Relaxed structures from a DFT study of interstitial Ag at the 90° Shockley partial in Si (Fd-3m)

They can include metastable forms and reference structures, such as a clean host or a free molecule. Learned potentials proposed many of the starting structures, and made any amorphous part.

The defect in the dipole's cell (AgSi576, net moment 1 μB), relaxed in r2SCAN:
577
Lattice="18.8433 -18.9121 -0.0004 21.0148 18.9121 -0.0003 0 0 15.3992" pbc="T T T"
Si 16.465 -12.986 0.047
Si 23.086 -12.99 0.045
Si 18.678 -12.199 0.04
Si 25.258 -12.156 0.036
Si 11.933 -9.843 0.034
Si 14.172 -9.045 0.001
Si 9.705 -5.787 0.049
Si 30.771 3.419 0.046
Si 30.72 5.826 0.049
Si 32.959 6.671 0.05
Si 26.252 9.062 0.003
Si 21.785 9.852 -0.001
Si 28.493 9.86 0.035
Si 15.172 12.168 0.033
Si 21.755 12.212 0.041
Si 17.347 12.997 0.041
Si 21.013 -16.151 0.103
Si 16.58 -15.346 0.086
Si 7.475 -6.654 0.055
Si 9.695 -3.371 0.07
Si 31.808 -2.906 0.114
Si 5.069 -2.748 0.111
Si 35.393 2.752 0.086
Si 8.647 2.898 0.129
Si 4.344 3.569 0.103
Si 23.97 13 0.051
Si 17.254 15.347 0.093
Si 23.873 15.359 0.095
Si 19.428 16.16 0.1
Si 37.971 -0.393 0.179
Si 2.487 0.404 0.193
Si 35.722 0.397 0.236
Si 4.742 -0.392 0.262
Si 31.358 -0.628 0.498
Si 9.089 0.619 0.533
Si 29.018 -0.676 1.398
Si 11.358 0.629 1.423
Si 15.738 -0.396 1.688
Si 24.649 0.403 1.697
Si 26.371 -5.923 1.843
Si 26.426 -3.583 1.808
Si 13.147 -3.473 1.823
Si 19.896 -3.541 1.825
Si 28.658 -2.949 1.806
Si 15.447 -2.741 1.817
Si 22.13 -2.737 1.815
Si 22.392 -0.387 1.754
Si 17.998 0.396 1.751
Si 18.279 2.744 1.812
Si 24.939 2.749 1.822
Si 11.775 2.91 1.782
Si 27.226 3.5 1.833
Si 13.988 3.596 1.8
Si 20.514 3.552 1.825
Si 14.052 5.935 1.84
Si 15.301 -9.83 1.93
Si 21.949 -9.842 1.917
Si 28.522 -9.796 1.863
Si 17.532 -9.05 1.918
Si 24.144 -9.036 1.906
Si 30.742 -6.786 1.859
Si 17.56 -6.688 1.875
Si 24.164 -6.692 1.865
Si 13.085 -5.854 1.88
Si 19.792 -5.899 1.866
Ag 29.784 1.657 1.917
Si 20.626 5.91 1.865
Si 27.329 5.876 1.885
Si 16.258 6.704 1.862
Si 22.858 6.703 1.877
Si 9.687 6.799 1.859
Si 16.282 9.047 1.904
Si 22.896 9.066 1.919
Si 11.905 9.809 1.863
Si 18.478 9.854 1.916
Si 25.127 9.85 1.933
Si 17.705 -16.143 2.026
Si 19.9 -15.348 2.02
Si 13.109 -12.993 1.982
Si 19.79 -12.992 1.972
Si 15.335 -12.198 1.968
Si 21.987 -12.197 1.964
Si 10.815 -9.024 1.961
Si 10.827 -6.62 1.962
Si 32.922 -5.983 1.966
Si 6.318 -5.885 1.985
Si 32.873 -3.653 2.038
Si 6.246 -3.513 2.023
Si 35.009 -2.774 2.031
Si 8.466 -2.648 2.031
Si 5.441 2.769 2.038
Si 34.284 3.557 2.014
Si 7.568 3.662 2.041
Si 7.509 5.993 1.968
Si 29.591 6.635 1.965
Si 29.608 9.039 1.963
Si 18.444 12.207 1.962
Si 25.106 12.221 1.971
Si 20.641 13.003 1.972
Si 20.539 15.358 2.02
Si 22.735 16.153 2.027
Si 1.419 -0.399 2.112
Si 39.027 0.409 2.107
Si 32.081 2.709 2.06
Si 34.674 -0.429 2.179
Si 5.808 0.422 2.211
Si 8.087 -0.311 2.392
Si 32.405 0.313 2.358
Si 12.371 -0.304 3.418
Si 27.939 0.286 3.467
Si 25.665 -0.411 3.623
Si 14.664 0.406 3.589
Si 16.549 -3.538 3.749
Si 23.187 -3.539 3.745
Si 18.81 -2.751 3.746
Si 25.405 -2.753 3.728
Si 12.024 -2.646 3.74
Si 19.071 -0.399 3.683
Si 21.322 0.409 3.687
Si 14.994 2.749 3.716
Si 21.595 2.76 3.75
Si 17.216 3.54 3.741
Si 10.773 3.758 3.733
Si 18.64 -9.841 3.849
Si 25.227 -9.823 3.836
Si 20.853 -9.05 3.838
Si 27.423 -9.048 3.79
Si 14.198 -6.666 3.809
Si 20.88 -6.693 3.796
Si 27.426 -6.728 3.773
Si 29.648 -6.06 3.776
Si 16.452 -5.901 3.795
Si 23.093 -5.893 3.786
Si 29.668 -3.756 3.759
Si 28.311 2.677 3.801
Si 23.853 3.552 3.757
Si 17.322 5.896 3.782
Si 23.963 5.914 3.798
Si 10.78 6.063 3.771
Si 12.998 6.74 3.769
Si 19.536 6.701 3.795
Si 26.216 6.682 3.816
Si 13.003 9.06 3.79
Si 19.57 9.059 3.837
Si 15.2 9.834 3.835
Si 21.785 9.853 3.849
Si 16.576 -15.346 3.948
Si 16.463 -12.987 3.902
Si 23.085 -12.99 3.895
Si 18.676 -12.2 3.892
Si 25.257 -12.157 3.886
Si 11.933 -9.845 3.885
Si 14.172 -9.046 3.852
Si 7.475 -6.653 3.905
Si 9.706 -5.787 3.899
Si 9.696 -3.371 3.919
Si 30.718 5.813 3.901
Si 32.956 6.668 3.904
Si 26.252 9.062 3.854
Si 28.492 9.86 3.887
Si 15.172 12.166 3.885
Si 21.755 12.212 3.892
Si 17.346 12.998 3.895
Si 23.97 13 3.901
Si 23.873 15.359 3.945
Si 21.012 -16.151 3.954
Si 31.787 -2.874 3.968
Si 5.069 -2.747 3.961
Si 37.96 -0.394 4.039
Si 2.487 0.404 4.045
Si 35.388 2.752 3.97
Si 8.648 2.898 3.978
Si 30.745 3.404 3.951
Si 4.344 3.569 3.953
Si 17.253 15.348 3.952
Si 19.427 16.16 3.953
Si 4.743 -0.392 4.112
Si 35.705 0.395 4.096
Si 31.332 -0.587 4.333
Si 9.09 0.62 4.383
Si 29.058 -0.605 5.278
Si 11.359 0.629 5.273
Si 15.738 -0.396 5.539
Si 28.646 -2.888 5.639
Si 22.381 -0.384 5.615
Si 17.998 0.395 5.603
Si 24.629 0.407 5.571
Si 11.775 2.911 5.632
Si 13.989 3.597 5.649
Si 28.521 -9.797 5.713
Si 30.742 -6.79 5.712
Si 17.558 -6.691 5.726
Si 24.164 -6.693 5.715
Si 13.085 -5.854 5.73
Si 19.79 -5.901 5.716
Si 26.37 -5.923 5.693
Si 26.433 -3.585 5.656
Si 13.147 -3.473 5.673
Si 19.894 -3.542 5.677
Si 15.447 -2.741 5.668
Si 22.128 -2.736 5.668
Si 18.278 2.744 5.663
Si 24.941 2.751 5.683
Si 27.233 3.507 5.736
Si 20.512 3.552 5.678
Si 14.052 5.935 5.69
Si 20.626 5.911 5.716
Si 27.33 5.881 5.741
Si 16.258 6.704 5.712
Si 22.858 6.704 5.729
Si 9.687 6.799 5.708
Si 11.906 9.807 5.714
Si 13.095 -13.018 5.834
Si 19.791 -12.992 5.823
Si 15.322 -12.208 5.819
Si 21.987 -12.197 5.814
Si 15.296 -9.838 5.781
Si 21.949 -9.843 5.768
Si 17.527 -9.054 5.768
Si 10.815 -9.025 5.812
Si 24.144 -9.036 5.757
Si 10.827 -6.62 5.812
Si 32.918 -5.977 5.811
Si 6.319 -5.885 5.835
Si 7.509 5.993 5.817
Si 29.593 6.633 5.818
Si 16.282 9.047 5.754
Si 29.608 9.037 5.813
Si 22.896 9.066 5.77
Si 18.478 9.853 5.767
Si 25.127 9.851 5.784
Si 18.444 12.207 5.814
Si 25.107 12.221 5.821
Si 20.641 13.003 5.823
Si 17.708 -16.142 5.881
Si 19.902 -15.347 5.873
Si 32.862 -3.644 5.882
Si 6.247 -3.513 5.873
Si 34.994 -2.758 5.882
Si 8.467 -2.648 5.881
Si 31.968 2.65 5.893
Si 5.441 2.769 5.888
Si 34.187 3.523 5.867
Si 7.569 3.662 5.891
Si 20.54 15.359 5.871
Si 22.736 16.153 5.878
Si 1.418 -0.399 5.963
Si 34.625 -0.411 6.041
Si 39.027 0.41 5.959
Si 5.809 0.422 6.061
Si 8.088 -0.311 6.242
Si 32.337 0.308 6.215
Si 12.371 -0.304 7.268
Si 28.028 0.31 7.268
Si 14.663 0.406 7.439
Si 19.066 -0.4 7.538
Si 25.737 -0.392 7.452
Si 21.315 0.41 7.545
Si 27.424 -9.048 7.64
Si 20.884 -6.689 7.646
Si 27.426 -6.728 7.621
Si 29.645 -6.049 7.621
Si 16.451 -5.903 7.645
Si 23.099 -5.885 7.635
Si 29.652 -3.743 7.586
Si 16.548 -3.54 7.6
Si 23.2 -3.529 7.594
Si 18.808 -2.752 7.598
Si 25.422 -2.738 7.572
Si 12.024 -2.646 7.59
Si 28.395 2.647 7.61
Si 14.993 2.75 7.566
Si 21.593 2.761 7.602
Si 17.214 3.54 7.591
Si 23.851 3.553 7.613
Si 10.774 3.759 7.583
Si 17.322 5.896 7.632
Si 10.78 6.064 7.621
Si 12.999 6.74 7.62
Si 19.535 6.701 7.645
Si 13.003 9.06 7.64
Si 16.46 -12.988 7.75
Si 23.086 -12.99 7.745
Si 18.675 -12.2 7.741
Si 25.258 -12.157 7.736
Si 11.93 -9.85 7.735
Si 18.64 -9.841 7.698
Si 25.227 -9.823 7.686
Si 14.169 -9.049 7.701
Si 20.855 -9.047 7.687
Si 14.197 -6.668 7.659
Si 9.706 -5.787 7.749
Si 23.963 5.915 7.65
Si 26.217 6.686 7.67
Si 19.57 9.058 7.687
Si 26.252 9.065 7.706
Si 15.199 9.837 7.682
Si 21.785 9.853 7.699
Si 28.493 9.86 7.738
Si 15.17 12.172 7.731
Si 21.755 12.212 7.741
Si 17.344 13.003 7.742
Si 21.015 -16.151 7.805
Si 16.56 -15.348 7.793
Si 7.475 -6.654 7.755
Si 9.696 -3.371 7.769
Si 31.78 -2.883 7.82
Si 5.07 -2.747 7.811
Si 35.364 2.757 7.806
Si 8.649 2.898 7.828
Si 30.727 3.378 7.774
Si 4.346 3.569 7.803
Si 30.718 5.795 7.751
Si 32.95 6.663 7.753
Si 23.97 13.001 7.751
Si 17.247 15.355 7.798
Si 23.874 15.36 7.795
Si 19.423 16.162 7.802
Si 37.951 -0.392 7.886
Si 2.488 0.404 7.894
Si 35.693 0.401 7.945
Si 4.744 -0.391 7.961
Si 31.328 -0.604 8.211
Si 9.091 0.62 8.232
Si 29.059 -0.611 9.123
Si 11.359 0.629 9.123
Si 15.734 -0.396 9.39
Si 24.663 0.405 9.4
Si 26.371 -5.922 9.542
Si 26.435 -3.583 9.503
Si 13.146 -3.474 9.524
Si 19.898 -3.541 9.526
Si 28.649 -2.895 9.486
Si 15.446 -2.742 9.518
Si 22.134 -2.735 9.516
Si 22.402 -0.385 9.456
Si 17.992 0.396 9.454
Si 18.275 2.745 9.514
Si 24.965 2.75 9.523
Si 11.775 2.911 9.482
Si 27.267 3.484 9.532
Si 13.988 3.597 9.5
Si 20.509 3.553 9.528
Si 14.052 5.935 9.54
Si 15.295 -9.838 9.63
Si 21.949 -9.842 9.617
Si 28.522 -9.796 9.563
Si 17.527 -9.054 9.618
Si 24.145 -9.035 9.606
Si 30.739 -6.784 9.557
Si 17.559 -6.691 9.575
Si 24.166 -6.691 9.564
Si 13.084 -5.854 9.58
Si 19.792 -5.9 9.566
Si 20.625 5.911 9.566
Si 27.336 5.864 9.584
Si 16.257 6.704 9.561
Si 22.858 6.705 9.578
Si 9.687 6.8 9.558
Si 16.282 9.047 9.601
Si 22.896 9.067 9.62
Si 11.905 9.811 9.562
Si 18.477 9.855 9.615
Si 25.127 9.853 9.634
Si 17.701 -16.141 9.724
Si 19.897 -15.348 9.719
Si 13.094 -13.018 9.682
Si 19.79 -12.992 9.671
Si 15.321 -12.209 9.669
Si 21.987 -12.197 9.663
Si 10.814 -9.026 9.661
Si 10.827 -6.621 9.662
Si 32.919 -5.98 9.662
Si 6.319 -5.884 9.684
Si 32.861 -3.648 9.732
Si 6.247 -3.512 9.722
Si 34.992 -2.758 9.732
Si 8.467 -2.648 9.73
Si 31.961 2.655 9.73
Si 5.444 2.769 9.737
Si 34.183 3.523 9.718
Si 7.571 3.662 9.74
Si 7.51 5.994 9.667
Si 29.596 6.629 9.663
Si 29.61 9.034 9.662
Si 18.443 12.209 9.661
Si 25.106 12.222 9.671
Si 20.641 13.004 9.671
Si 20.539 15.359 9.718
Si 22.735 16.153 9.726
Si 1.417 -0.399 9.81
Si 39.024 0.411 9.804
Si 34.629 -0.41 9.894
Si 5.811 0.422 9.91
Si 8.088 -0.311 10.091
Si 32.345 0.316 10.072
Si 12.369 -0.304 11.118
Si 28.04 0.31 11.119
Si 25.744 -0.395 11.299
Si 14.661 0.406 11.29
Si 29.654 -3.744 11.437
Si 16.549 -3.539 11.448
Si 23.203 -3.529 11.444
Si 18.81 -2.751 11.446
Si 25.425 -2.739 11.421
Si 12.023 -2.646 11.44
Si 19.071 -0.399 11.382
Si 21.324 0.409 11.383
Si 14.992 2.749 11.417
Si 28.4 2.65 11.439
Si 21.598 2.76 11.446
Si 17.212 3.541 11.441
Si 23.859 3.551 11.448
Si 10.773 3.759 11.433
Si 18.641 -9.84 11.547
Si 25.228 -9.823 11.535
Si 20.855 -9.047 11.537
Si 27.424 -9.048 11.49
Si 14.197 -6.667 11.509
Si 20.885 -6.689 11.495
Si 27.427 -6.728 11.47
Si 29.646 -6.049 11.471
Si 16.452 -5.902 11.495
Si 23.1 -5.885 11.484
Si 17.32 5.897 11.482
Si 23.966 5.914 11.497
Si 10.779 6.064 11.471
Si 12.998 6.741 11.469
Si 19.535 6.701 11.494
Si 26.22 6.682 11.509
Si 13.002 9.061 11.488
Si 19.57 9.059 11.535
Si 15.2 9.832 11.531
Si 21.784 9.853 11.548
Si 16.563 -15.347 11.641
Si 16.461 -12.988 11.598
Si 23.086 -12.99 11.594
Si 18.675 -12.2 11.59
Si 25.258 -12.156 11.585
Si 11.931 -9.849 11.584
Si 14.17 -9.048 11.551
Si 7.475 -6.653 11.604
Si 9.705 -5.787 11.598
Si 9.695 -3.371 11.619
Si 30.731 3.378 11.62
Si 30.72 5.794 11.599
Si 32.951 6.664 11.602
Si 26.253 9.062 11.552
Si 28.493 9.861 11.584
Si 15.173 12.165 11.578
Si 21.755 12.213 11.591
Si 17.345 13.001 11.591
Si 23.97 13.001 11.601
Si 17.249 15.353 11.645
Si 23.874 15.36 11.644
Si 21.015 -16.15 11.65
Si 31.783 -2.886 11.671
Si 5.07 -2.748 11.66
Si 37.958 -0.392 11.734
Si 2.49 0.404 11.74
Si 35.368 2.757 11.652
Si 8.648 2.898 11.678
Si 4.346 3.57 11.65
Si 19.426 16.161 11.65
Si 4.744 -0.392 11.809
Si 35.703 0.402 11.793
Si 31.341 -0.606 12.064
Si 9.089 0.62 12.083
Si 29.067 -0.614 12.973
Si 11.357 0.629 12.973
Si 15.737 -0.396 13.238
Si 24.657 0.405 13.241
Si 28.653 -2.894 13.339
Si 22.398 -0.384 13.301
Si 17.997 0.395 13.3
Si 11.774 2.91 13.333
Si 27.251 3.498 13.345
Si 13.987 3.597 13.35
Si 28.521 -9.797 13.413
Si 30.741 -6.787 13.406
Si 17.559 -6.691 13.424
Si 24.166 -6.691 13.414
Si 13.084 -5.853 13.429
Si 19.792 -5.9 13.415
Si 26.372 -5.922 13.391
Si 26.437 -3.583 13.354
Si 13.147 -3.473 13.373
Si 19.898 -3.541 13.375
Si 15.446 -2.741 13.367
Si 22.134 -2.735 13.364
Si 18.278 2.745 13.361
Si 24.954 2.75 13.369
Si 20.512 3.552 13.373
Si 14.051 5.936 13.389
Si 20.626 5.911 13.414
Si 27.335 5.875 13.43
Si 16.257 6.705 13.412
Si 22.859 6.703 13.425
Si 9.686 6.799 13.408
Si 11.905 9.809 13.412
Si 13.097 -13.018 13.53
Si 19.792 -12.991 13.52
Si 15.323 -12.208 13.517
Si 21.988 -12.196 13.512
Si 15.297 -9.837 13.48
Si 21.95 -9.842 13.467
Si 17.528 -9.054 13.467
Si 10.815 -9.024 13.509
Si 24.145 -9.035 13.455
Si 10.827 -6.619 13.511
Si 32.923 -5.99 13.508
Si 6.318 -5.885 13.534
Si 7.508 5.993 13.517
Si 29.595 6.637 13.506
Si 16.281 9.048 13.453
Si 29.608 9.04 13.509
Si 22.896 9.066 13.468
Si 18.478 9.853 13.465
Si 25.127 9.851 13.481
Si 18.444 12.206 13.509
Si 25.106 12.221 13.52
Si 20.641 13.003 13.521
Si 17.711 -16.141 13.568
Si 19.904 -15.346 13.566
Si 32.873 -3.662 13.572
Si 6.246 -3.513 13.572
Si 34.998 -2.761 13.58
Si 8.466 -2.648 13.58
Si 39.034 0.411 13.649
Si 31.977 2.643 13.569
Si 5.441 2.769 13.587
Si 34.192 3.522 13.564
Si 7.568 3.662 13.59
Si 20.54 15.358 13.567
Si 22.736 16.153 13.575
Si 1.423 -0.399 13.657
Si 34.643 -0.412 13.739
Si 5.807 0.422 13.76
Si 8.086 -0.311 13.942
Si 32.363 0.305 13.924
Si 28.009 0.298 14.948
Si 12.37 -0.304 14.967
Si 25.722 -0.397 15.145
Si 14.663 0.406 15.138
Si 19.071 -0.4 15.231
Si 21.323 0.409 15.232
Si 27.424 -9.047 15.34
Si 20.884 -6.689 15.345
Si 27.427 -6.727 15.321
Si 29.648 -6.052 15.321
Si 16.452 -5.901 15.344
Si 23.098 -5.886 15.334
Si 29.669 -3.746 15.284
Si 16.549 -3.539 15.297
Si 23.198 -3.531 15.294
Si 18.809 -2.751 15.295
Si 25.421 -2.742 15.269
Si 12.023 -2.646 15.29
Si 14.993 2.749 15.266
Si 28.355 2.668 15.27
Si 21.595 2.76 15.294
Si 17.215 3.54 15.29
Si 23.854 3.552 15.298
Si 10.772 3.758 15.283
Si 17.321 5.896 15.331
Si 23.964 5.914 15.346
Si 10.779 6.063 15.321
Si 12.998 6.741 15.319
Si 19.535 6.701 15.344
Si 13.003 9.061 15.339
Si 18.642 -9.839 15.397
Si 25.227 -9.823 15.385
Si 20.856 -9.047 15.386
Si 14.198 -6.665 15.358
Si 26.218 6.682 15.36
Si 19.57 9.059 15.386
Si 15.2 9.835 15.383
